Calculated properties

Pb7Tl2 (P-31m, No. 162) was studied in DFT (r2SCAN), where its absorption cross section per unit volume of a small sphere in water from 400 to 700 nm equals 9.4 μm²/μm³ and its absorption cross section per unit volume of a small sphere in water from 700 to 1350 nm equals 3.2 μm²/μm³.
The 193Ir Mössbauer spectrum of Hf4Ir3Cu (I4/mmm) was studied in DFT (r2SCAN), where its mean isomer shift δ with respect to metallic iridium equals 1.92 mm/s.
Within r2SCAN+U+rVV10, FrVBr3 (P63/mmc) is found to have a heat of formation of -1.60 eV per atom.
Within DFT (r2SCAN), D022 Ni3V is found to have a CIELAB lightness of 88, a color coordinate a* of -2, a CIELAB b* (+ yellow, − blue) of -1 and a C* (CIELAB color) of 2.